Computed values

Nb2RhCo2 (P4/mbm), (100) surface, 13.5 Å film by r2SCAN -> mean distance to the nearest neighbour 2.466 Å, distance between the film's outermost nuclei 12.04 Å, shortest distance between two atoms 2.382 Å
K2PdTe2(100) (No. 71), d_slab = 8.0 Å by r2SCAN -> mean distance to the nearest neighbour 2.898 Å, distance between the film's outermost nuclei 6.301 Å, shortest distance between two atoms 2.533 Å
ordered Hf0.5Ti1.5Mn(101) (No. 123), d_slab = 8.6 Å by PBEsol -> mean distance to the nearest neighbour 2.523 Å, distance between the film's outermost nuclei 7.433 Å, shortest distance between two atoms 2.358 Å
LaNiCuSi2, (100) slab, roughly 8 angstroms thick, using the ordered phase's crystallographic axes, outermost copper atoms replaced by silver by PBEsol -> mean distance to the nearest neighbour 2.483 Å, height between the outermost atoms 6.255 Å, distance from a replaced site to the nearest atom of the rest of the film 2.470 Å
V8Al (I4/mmm), (110) surface, 12.6 Å film by r2SCAN -> mean distance to the nearest neighbour 2.508 Å, distance between the film's outermost nuclei 10.56 Å, shortest distance between two atoms 2.444 Å
LiZrRhSn (F-43m), (110) surface, 6.8 Å film by r2SCAN -> mean distance to the nearest neighbour 2.673 Å, distance between the film's outermost nuclei 7.248 Å, shortest distance between two atoms 2.634 Å
Rh2O3(010) (No. 60), d_slab = 5.2 Å by r2SCAN -> mean distance to the nearest neighbour 1.960 Å, distance between the film's outermost nuclei 4.438 Å, shortest distance between two atoms 1.869 Å
LaRuIrP2(100) (No. 129), d_slab = 4.2 Å by r2SCAN -> mean distance to the nearest neighbour 2.456 Å, distance between the film's outermost nuclei 2.412 Å, shortest distance between two atoms 2.276 Å
ThTlTe2Br (P21/m), (001) surface, 9.1 Å film by r2SCAN -> mean distance to the nearest neighbour 3.046 Å, distance between the film's outermost nuclei 7.304 Å, shortest distance between two atoms 2.808 Å
Pt2NiCu3 (C2/m), (100) surface, 11.7 Å film by r2SCAN -> mean distance to the nearest neighbour 2.522 Å, distance between the film's outermost nuclei 10.30 Å, shortest distance between two atoms 2.486 Å
C40 NbSi2 (P6422), (11-20) surface, 4.0 Å film by r2SCAN -> mean distance to the nearest neighbour 2.519 Å, distance between the film's outermost nuclei 2.375 Å, shortest distance between two atoms 2.478 Å
Sc2BiSbO8 (Cmmm), (010) surface, 3.5 Å film by HSE06 -> mean distance to the nearest neighbour 2.022 Å, distance between the film's outermost nuclei 2.593 Å, shortest distance between two atoms 2.003 Å
Sc4TiO4Se4(100) (No. 12), d_slab = 13.1 Å by r2SCAN -> mean distance to the nearest neighbour 2.222 Å, distance between the film's outermost nuclei 11.91 Å, shortest distance between two atoms 1.860 Å
GaAlBAs3 (Imm2), (100) surface, 3.8 Å film by r2SCAN -> mean distance to the nearest neighbour 2.204 Å, distance between the film's outermost nuclei 4.991 Å, shortest distance between two atoms 1.987 Å
In2Al3P2As3 (C2), (100) surface, 4.5 Å film by HSE06 -> mean distance to the nearest neighbour 2.500 Å, distance between the film's outermost nuclei 3.432 Å, shortest distance between two atoms 2.330 Å
BaNCOI(001) (No. 62), d_slab = 5.9 Å by HSE06 -> mean distance to the nearest neighbour 1.941 Å, distance between the film's outermost nuclei 4.394 Å, shortest distance between two atoms 1.188 Å